Task: estimate the DFT-r2SCAN result for a neutral O interstitial in Ca3 Se4 Sn1 in Cmmm (32-atom supercell, elemental reference states).
Answer: ΔEf -0.8 eV

Q: What does HSE06+D3(BJ) give for a neutral Te-on-S antisite defect (site 3 of 3) in Ga2 In2 S3 Te1 in P3m1 (32-atom supercell, elemental reference states) (remark: doubtful: it includes the strain energy of another functional's geometry)?
A: The ΔEf is 0.4 eV.

Q: What does SevenNet-0 (machine-learned potential) give for a neutral Pt-on-Se antisite defect (site 2 of 3) in Pt1 S1 Se1 in P3m1 (36-atom supercell, elemental reference states) (remark: doubtful: it includes the strain energy of another functional's geometry)?
A: The ΔEf is 1.1 eV.

Q: What does SevenNet-0 (machine-learned potential) give for a neutral Zn vacancy in LaZnF5 in C2/c (28-atom cell, from the pure elements)?
A: The ΔEf is 7.7 eV.